Compound; Case; Method; Remark; Result
amorphous InGaZnO4 of low density (4.75 g/cm³); O atom (neighbours Ga at 1.82 Å (which has 4 O), In at 2.08 Å (5 O), In at 2.18 Å (5 O)), defect-free, quenched sample 1; r2SCAN ΔSCF; "not checked against measurements; a learned potential made the glass"; O 1s chemical shift in binding energy, referenced to the average of all O sites in the defect-free film 0.17 eV
step SiCH3* + H* → CH4* + Si* on the (0001) facet of Co; -; rev-vdW-DF2; -; "stretched C-Si bond length in the TS geometry (bond breaking) 2.19 Å; C-H separation at the saddle point for the nascent bond 1.41 Å; magnitude of the TS imaginary frequency with the slab atoms held fixed 1274 1/cm; q_Bader(ads) at the TS 0.38 e; zero-point energy correction to the forward activation energy -0.06 eV"
Zn(acac) adsorbed on Rh(111); acac: acetylacetonate; optB88-vdW//rev-vdW-DF2; the same calculation in rev-vdW-DF2 missed its lab check; ΔE_form (ref. Zn(s), CH4(g), H2O(g), H2(g)) 3.33 eV
amorphous Al2O3 with 7.2 OH per nm²; "reaction O-H* + Ru(tmm)(CO)3 → O-Ru(CO)3(tmm·H)* (Ru(tmm)(CO)3 = tricarbonyl(trimethylenemethane)ruthenium) at a full inhibitor layer of acetylacetone (enol) (bound by Hacac + OH* → C5H7O2* + H2O; 3.6 per nm²), 1.11 nm² cell"; optB88-vdW//r2SCAN+rVV10; "not checked against measurements; a surface atom is drawn up, over an unknown barrier; one patch of a glass that a learned potential made; the slab has a lower form"; energy change of reaction from isolated reactants to adsorbed products 1.24 eV
In-Ga-Zn oxide (amorphous, 2:1:3 metal atomic ratio); "Zn atom (bonded to 4 O; to 5 O without the defect; 2.25 Å from the defect) at interstitial H (charge +1; as a hydroxyl; nearest metals Zn at 2.3 Å, Zn at 2.3 Å, Zn at 2.7 Å, Zn at 2.7 Å and Ga at 2.8 Å)"; HSE06 on r2SCAN geometries; "such values missed their lab check; a learned potential made the glass"; QCC C_Q for Zn-67 18.1 MHz
the reaction cyclo[C(C(C)(CH3))CHCHC(CH)CHCH]* + O* → cyclo[C(C(C)(CH3))CHCHC(C)CHCH]* + OH* on Ru(10-11); -; harmonic transition-state theory on rev-vdW-DF2; this method missed its lab check on barriers; "lg(k_f/s⁻¹) at 200 °C, site-normalised, unit coverages 0.8; lg(k_f/s⁻¹) at 300 °C, site-normalised, unit coverages 2.9; lg(k_f/s⁻¹) at 400 °C, site-normalised, unit coverages 4.4; log10 of the reverse reaction rate per site in s⁻¹ at unit coverages and 300 °C 5.3"
breaking of the Si-O bond in a cluster model of SiO2, Si(OSiH3)(OH)2-OH, by HF with H3O⁺ participation in the aqueous phase; 3 extra explicit H2O, [preassociated etchant] = 1 M, associative mechanism; LC-ωPBE-D3(BJ)/SMD//B3LYP-D4; this method missed its lab check; "Δ‡G at 25 °C (greatest increase from the reactants or any preceding local minimum) 69.5 kJ/mol; decadic logarithm of the Eyring–Polanyi rate per bond in s⁻¹ at 25 °C with the pre-formed etchant complex at 1 mol dm⁻³ 0.6"
interstitial oxygen near the interface between amorphous Al2O3 and the underlying amorphous InGaZnO4; 2.3 Å into the amorphous Al2O3 from interface 1, bonded to 1 Al + 1 In + 1 O at charge +1, bonded to 2 Al + 1 In at charge -2, Fermi level at the VBM of amorphous InGaZnO4, against O2 molecules; HSE06; "one site in one model; includes a wider rearrangement of the stack; the defect moves or rebonds away from this site; not converged with the cell's size; not checked against measurements"; ΔH_f (q = -1) 2.79 eV
W65P35 in the amorphous state; structure obtained by quenching the liquid; GGA-PBEsol; a learned potential made the glass; N(E_F) 0.56 states/(eV atom)
antipolar orthorhombic Pbca HfO2 with a magnesium cation fraction of 3.12% and a compensating oxygen-vacancy concentration of 1.56% of O sites; on a (001) polar-phase template at -1% epitaxial strain, in its own energetically favored orientation, one Hf31MgO63 quasirandom configuration; HSE06 on r2SCAN+rVV10 geometries; not checked against measurements; ΔE relative to the polar Pca2_1 film -18.4 meV per formula unit
unsupported 6-cation-layer HfO2 (110) slab cleaved from the tetragonal P42/nmc phase; 4 adsorbed H2O per face per 26 Å² surface unit cell, indices based on a 3.6 × 3.6 × 5.2 Å unit cell; r2SCAN+rVV10; not checked against measurements; "average surface M–O_4c bond length 2.21 Å; ⟨q_Bader⟩ of surface O_4c -1.33 e; average metal–OH bond length of surface μ_2-OH 2.20 Å; mean net Bader charge of OH bridging 2 cations at the surface -0.68 e; Bader charge averaged over surface H2O species that bind no cation 0.00 e"
the reaction SiCl2I2* → SiClI2* + Cl* on Si-terminated PtSi(011) (axes b < a < c); -; harmonic transition-state theory on RPBE//rev-vdW-DF2; "a bond is so stretched that an adsorbate may be little more than its pieces; further bonds break past the saddle"; log10 of the reverse reaction rate per site in s⁻¹ at unit coverages and 300 °C -5.1
gaseous SCl3⁻; anion of: sulfur trichloride; ωB97M-V//ωB97X-D3(BJ); -; spin degeneracy of the electronic ground state 1
V_O with added N near the a-HfO2/a-InGaZn4O7 interface; 1.0 Å from interface 1 on the amorphous HfO2 side; HISS; "one site in one model; a metastable level in HSE06; the glass itself may hold the carrier; includes a wider rearrangement of the stack; the same calculation in HSE06 missed its lab check"; Fermi level above the amorphous InGaZn4O7 VBM at which charge states +1 and 0 have equal formation energy 2.70 eV
ionization equilibrium HNO2 ⇌ H⁺ + NO2⁻ (aqueous); ligand, in any protonation state: nitrite; ωB97M-V/SMD//B3LYP-D4 with no outer waters and a literature proton hydration energy; "this method missed its lab check; the method's mean absolute error on like measurements is 3.0 log units"; "pKa (25 °C) 1.7; standard reaction Gibbs energy at 25 °C 9.7 kJ/mol"
diamond (carbon); interstitial sodium, q = +1, defect density 1×10²⁰ cm⁻³, without phonon-carrier scattering; r2SCAN + T-matrix and Boltzmann transport; this method missed its lab check on dopants that give free carriers; "average inverse phonon lifetime due to defects at 4 THz 1.2 ns⁻¹; average inverse phonon lifetime due to defects at 6 THz 8.5 ns⁻¹; average inverse phonon lifetime due to defects at 8 THz 45 ns⁻¹; average inverse phonon lifetime due to defects at 12 THz 390 ns⁻¹; average inverse phonon lifetime due to defects at 16 THz 160 ns⁻¹; average inverse phonon lifetime due to defects at 24 THz 250 ns⁻¹"
hydrogenated amorphous silicon nitride (SiN:H) with 20% H (modelled as Si44N62H26); reaction Si-N + HBr → Si-Br + H-N of one molecule with one Si-N bond, lowest found in a search over such bonds; r2SCAN+rVV10; "this method missed its lab check on reaction energies; the glass is a bond-switching model; includes a lasting rearrangement of the glass"; net reaction energy E_rxn (reference: molecule in vacuum and empty glass matrix, negative values favorable) -1.27 eV
the intermediate in the aqueous cleavage of the Si-C bond of Si(OH)3-CH2SiH3 (a cluster model of SiC or SiCO) by acid hydrolysis with H3O⁺; "no further explicit waters, etchant at 1 mol/L, direct path with no adduct; at this point: with the bond whole"; ωB97M-V/SMD//B3LYP-D4; -; "Si-C Wiberg bond order (bond to the leaving group) 0.37; charge of the central Si in Knizia's intrinsic atomic orbital scheme 1.98 e; IAO charge q(C) of the leaving atom -1.03 e"
pristine W(110) after an uptake of 10.6 F atoms nm⁻²; recoil ejection of F from the surface, single trajectory, topmost F bonded to 2 W atoms of the slab and given 5.636 eV of kinetic energy along the outward normal, 0.85 nm² supercell, T = 0 K; r2SCAN molecular dynamics; -; "perpendicular kinetic energy E_⊥ of F at 7.4 fs 4.42 eV; perpendicular kinetic energy E_⊥ of F at 16.26 fs 2.77 eV; perpendicular kinetic energy E_⊥ of F at 25.55 fs 1.77 eV; perpendicular kinetic energy E_⊥ of F at 39.61 fs 1.15 eV; perpendicular kinetic energy E_⊥ of F at 56.31 fs 0.92 eV"
amorphous In-Ga-Zn oxide (In:Ga:Zn = 2:3:1); "In atom (neighbours O at 2.07, 2.07, 2.16, 2.19 and 2.26 Å; nearest metal Ga at 3.02 Å; 2.3 Å from the defect) at an O vacancy (charge +1; the missing O was bonded to 1 In and 2 Ga; nearest metals Ga at 1.8 Å, In at 2.3 Å, Ga at 2.6 Å, Ga at 3.4 Å and Ga at 3.8 Å)"; LAK on r2SCAN geometries; "not checked against measurements; a learned potential made the glass; the isotropic part lacks core polarization; this form is never the stable one in HSE06"; "Fermi contact term for ¹¹⁵In 300 MHz; ¹¹⁵In hyperfine interaction along the principal axis of weakest coupling 287 MHz; intermediate-magnitude principal value of the ¹¹⁵In hyperfine tensor 289 MHz; ¹¹⁵In HFCC (largest-magnitude principal component) 322 MHz"
interstitial F in the subsurface of Si-terminated TaSi2(10-12); F coverage of 1.0 atoms/nm², most favorable site 2.15 to 4.3 Å beneath the surface; RPBE on rescaled rev-vdW-DF2 geometries; "the same calculation in rev-vdW-DF2 missed its lab check on pure metals; a host atom moved far off its site"; "formation energy of absorbed fluorine from HF(g) with ½ H2(g) as byproduct (negative means exothermic) 2.91 eV; ΔE relative to on-surface F 3.93 eV"
gas-phase reaction GeMe3(NMe2) → GeMe3 + NMe2; -; ωB97M(2)//PBE0-D3(BJ); not checked against measurements; bond dissociation energy at 298 K (as an enthalpy) 326.0 kJ/mol
O vacancy with added NH near the a-SiO2/a-InGaZnO4 interface; 6.4 Å from interface 1 on the amorphous InGaZnO4 side; r²SCAN; "one site in one model; shallow levels aren't counted; the passivant doesn't stay bonded at the defect; includes a wider rearrangement of the stack"; "stable charge state q at E_F = E_V (amorphous InGaZnO4) 4 e; stable charge state at the CBM of amorphous InGaZnO4 0.00 e"
the gas-phase dissociation AlCl(NHtBu) → AlCl + NHtBu; -; PBE0-D3(BJ)//ωB97X-D3(BJ); not checked against measurements; D_0 2.27 eV